compound  space group  functional  V/N [A^3/atom]
Ba2CaB2N4  C2/m  r²SCAN+rVV10  16.9
HgCd3Zn2Te2Se4  No. 115  r²SCAN+rVV10  28.2
Ba9Pd6O2  P-62m  r²SCAN  31.3
Ni3CuZn4  I4/mmm  r²SCAN  11.8